## CHNH adsorbed on Si-terminated ZrSi2(021) (axes c < a < b)
r²SCAN+rVV10//rev-vdW-DF2 results
remark: the same calculation in rev-vdW-DF2 missed its lab check
formation energy relative to CH4(g), NH3(g) and H2(g): 1.14 eV

## initially clean w-ZnO(10-10) with 3.0 nm⁻² O exchanged for S, reaction O(surface) + 1/2 S2(g) → S(surface) + 1/2 O2(g), 1.34 nm² cell
HSE06//r²SCAN+rVV10 results
remark: not checked against measurements
mean reaction energy between zero coverage and this coverage: 0.46 eV

## low-density amorphous InGaZnO4 (5.24 g/cm³), O atom (bonded to 1 In, 1 Ga and 1 Zn at 1.81 to 2.09 Å), defect-free, quenched sample 7
HSE06 on r²SCAN geometries results
remark: such values missed their lab check; a learned potential made the glass
¹⁷O C_Q: 5.39 MHz

## clean (0001) surface of ruthenium, reaction Ru(EtCp)(dmpd) → C14H19Ru* + H* (by C-H scission; Ru(EtCp)(dmpd) = (2,4-dimethylpentadienyl)(ethylcyclopentadienyl)ruthenium) at a full inhibitor layer of acetylacetone (enol) (bound by Hacac → C5H7O2* + ½ H2; 2.5 per nm²), 1.57 nm² cell, gas at 10 Pa
transition-state theory on rev-vdW-DF2//r²SCAN+rVV10 results
remark: not checked against measurements; the inhibitors move aside, over an unknown barrier; with estimated vibrations
Arrhenius activation energy referenced to the adsorbed state at 250 °C: 1.42 eV
log10(k/s⁻¹) from the adsorbed state at 250 °C: 0.3
log10(k_−1/s⁻¹) for the reverse step at 250 °C: 9.7
base-10 logarithm of the reactive sticking coefficient, 250 °C: -11.4

## Ta-site Mo in amorphous Ta36Si14N50, mean over sites
RPBE on r²SCAN geometries results
remark: not checked against measurements; a learned potential made the glass; only 1 site gave a value; sites were chosen for an easy hop of the host's atom
impurity–vacancy binding energy with a neighboring V_Ta (positive values mean attraction): -0.76 eV

## gaseous MoCl3(NEt2)⁺, doublet, cation of: trichloro(diethylamido)molybdenum
ωB97X-D3(BJ) results
widest angle at molybdenum between Mo–Cl and Mo–N bonds: 110 °

## Si–Si bond-breaking reaction between HF2⁻ and SiH2(OH)-Si(SiH3)(GeH3)2, a cluster model for SiGe, in water, 3 further explicit waters, etchant at 1 mol/L, associative path
r²SCAN-D4/SMD//B3LYP-D4 results
remark: this method missed its lab check
largest free energy barrier at 25 °C measured from the reactants or any preceding minimum: 44.9 kJ/mol
per-bond log10 TST rate (rate in s⁻¹) for 1 M etchant at T = 25 °C: 4.9

## freestanding Hf0.5Zr0.5O2 membrane with (001) faces and 4 cation layers, derived from the polar oIII polymorph (Pca2_1), polar axis c, Hf and Zr in alternate planes, with 1 × (F⁻ added on the positive face and O replaced by F on the negative face) per 26 Å² cell
r²SCAN+rVV10 results
remark: not checked against measurements
longitudinal surface stress along the 5.04 Å edge of the surface cell (negative if compressive): 1.54 N/m
surface stress perpendicular to the 5.04 Å cell edge (tensile positive): -0.61 N/m
magnitude of the surface shear stress along the 5.04 Å cell edge: 2.12 N/m

## freestanding ZrO2 membrane with (001) faces and 12 cation layers, derived from the polar oIII polymorph (Pca2_1), polar axis c, with 1 × (OH⁻ added on the positive face and H⁺ added on the negative face) per 27 Å² cell
one-shot HSE06 on r²SCAN+rVV10 orbitals and geometries results
remark: this method missed its lab check; sensitive to the arrangement of H; the k-mesh can miss a band edge
ionisation energy from the bulk band edge (polarisation's positive face): 7.65 eV
bulk-referenced IP on the negative side of the polarization: 7.28 eV

## monoclinic (P21/c) Hf0.5Zr0.5O2 with Ga on 6.25% of the cation sites and compensating vacancies on 1.56% of the O sites, clamped to the polar phase's (111) plane at -2% biaxial strain, in its own lowest orientation, one quasi-random Hf15Zr15Ga2O63 cell
HSE06 on r²SCAN+rVV10 geometries results
remark: not checked against measurements; the monoclinic phase is strongly distorted
calculated energy band gap (counting any defect levels): 5.5 eV

## an isolated pair of neutral Zn and Rh atoms, lowest electronic state found, the interaction energy over the bare nuclei's repulsion
scalar-relativistic r²SCAN results
remark: not checked against measurements
screening function φ(2.2 Å): -0.000113

## polar orthorhombic (Pca21) HfO2 with Ba on 3.12% of the cation sites and compensating vacancies on 1.56% of the O sites, (111) film at 0% biaxial strain, one quasi-random Hf31BaO63 cell
r²SCAN+rVV10 results
remark: not checked against measurements
tr(ε^S)/3 (static, relative): 21.2
clamped out-of-plane dielectric constant of the film (static): 21.4
average high-frequency dielectric constant ε∞: 4.71
low-frequency dielectric constant along [100], the long axis, at constant strain: 19.2
static relative permittivity εr along the b axis at constant strain: 22.3
polar-axis (c) static dielectric constant, strain-clamped: 22.2

## 4H-SiC(0001) slab whose top-layer Si atoms are each capped with a single H, etch step (*C)3SiH + HF(g) + H2O(g) → (*C)3SiF + H2(g) + H2O(g) (HF replacing H, with H2O as the proton's relay), 0.98 nm² cell
r²SCAN+rVV10 results
remark: on the hexagonally stacked one of this polytype's two terraces
equilibrium length of the product's new Si-F bond: 1.61 Å

## pristine CoSi2(111) terminated by a complete Si–Co–Si triple layer, C atom (in C6H18N3Si; bonded to 3 H and N; one of 6 alike) of reacted SiH(NMe2)3 (split into C6H18N3Si (on Co and Si) and H (on Co)), coverage 0.91 per nm²
r²SCAN ΔSCF on r²SCAN+rVV10 geometries results
remark: its lab check passed, but had no case like this; other products may be lower
C 1s core-level binding energy relative to EF (calibrated against one experimental peak): 285.92 eV

## RhCl(PF3)2* → Rh(PF3)2* + Cl* on Rh(111) already carrying 5.1 × 10¹⁴ H adatoms/cm², 1.57 nm² cell
harmonic transition-state theory on RPBE//rev-vdW-DF2 results
remark: it may split as it lands; may be too fast, as any rise to the separated fragments isn't counted
log10 of the rate constant of the forward reaction in s⁻¹ at 200 °C: 13.0
log10 of the rate constant of the forward reaction in s⁻¹ at 300 °C: 13.1
log10 of the rate constant of the forward reaction in s⁻¹ at 400 °C: 13.1

## an In vacancy with added H near the interface of amorphous Al2O3 on amorphous In3GaZn2O8, 2.3 Å into the amorphous In3GaZn2O8 from interface 1
HSE06 results
remark: one site in one model; the glass itself may hold the carrier; the defect moves or rebonds away from this site; includes a wider rearrangement of the stack; this method missed its lab check
thermodynamic transition level ε(0/-2) relative to the valence band maximum of amorphous In3GaZn2O8: 1.68 eV